Calculated properties

HgCd3S4 (space group Pmn21) by r²SCAN + SOC -> Seebeck coefficient α at 600 K without doping -749 μV/K
Co<sub>2</sub>Ni<sub>3</sub>Ir (space group Cmmm) by r²SCAN + SOC -> orbital moment μ<sub>L</sub> of Ir for b-axis magnetisation 0.140 μ_B, Ir orbital magnetic moment (spin quantization axis along c) 0.151 μ_B
V<sub>3</sub>CoNi<sub>2</sub> (space group P4/mmm) by r²SCAN + SOC -> Co orbital magnetic moment (spin quantization axis along c) 0.047 μ_B, orbital magnetic moment of cobalt with spins along the a axis 0.037 μ_B
Cs2PoF7 (space group C2/c) by r2SCAN -> energy above the convex hull 0.0 meV/atom, cohesive energy per atom 3.49 eV/atom, D<sub>calc</sub> 5.36 g/cm^3, spin-orbit-corrected formation energy per atom -2.441 eV/atom